Calculated properties

compound & symmetry & method & remark & result \\
\hline
Cu2Al3 & P-3m1, No. 164 & DFT (LDA) & - & ΔHf -0.2 eV per atom \\
RbTlIn2Cl4 & P2/m, No. 10 & DFT-r2SCAN & doubtful & directional harmonic mean hole mass ⟨1/mh*⟩⁻¹ 0.451 m₀ \\